DFT results

With DFT-r2SCAN, we obtain for a neutral interstitial xenon atom in HfCu2SSe2 (space group P-1) (24-atom cell, μi = μi(pure element)) an energy of formation of 6.67 eV. With DFT (LDA), we obtain for a neutral Au-on-Ga antisite in Au6Cu2Ga (space group C2/m) (36-atom cell, from the pure elements) (remark: doubtful: it includes the strain energy of another functional's geometry) an energy of formation of 0.44 eV. With r2SCAN+SOC, we obtain for a neutral copper vacancy defect (4-fold site) in Cu3AgSr2Sb4 (space group P-4m2) (30-atom cell, μi = μi(pure element)) (remark: doubtful: it includes the strain energy of another functional's geometry) an energy of formation of 0.19 eV. Calculations on a neutral germanium antisite on the niobium site in Ru3NbGe2 (space group P4/mmm) (24-atom cell, μi = μi(pure element)) with LAK (remark: doubtful: it includes the strain energy of another functional's geometry) yield an energy of formation of -0.18 eV. With MACE-MPA-0 (machine-learned potential), we obtain for a neutral Si vacancy (site 1 of 4) in Ti5Nb5Si6 (space group Cm) (48-atom cell, from the pure elements) an energy of formation of 3.68 eV. Calculations on a neutral H vacancy in CsAsH (space group C2/m) (54-atom cell, from the pure elements) with MACE-MPA-0 (machine-learned potential) (remark: doubtful: it relaxed to a cell whose proportions differ from the given one's by over 8%) yield an energy of formation of 0.30 eV. Calculations on a neutral interstitial helium atom in SnAg2Pd9 (space group P4/mmm) (24-atom cell, μi = μi(pure element)) with r2SCAN-L (remark: doubtful: it includes the strain energy of another functional's geometry) yield an energy of formation of 3.29 eV. With DFT-r2SCAN, we obtain for a neutral titanium antisite on the niobium site (next to 2 Cu, 8 Nb and 4 Ti) in CuNb2Ti (space group P4mm) (32-atom cell, μi = μi(pure element)) an energy of formation of 0.16 eV.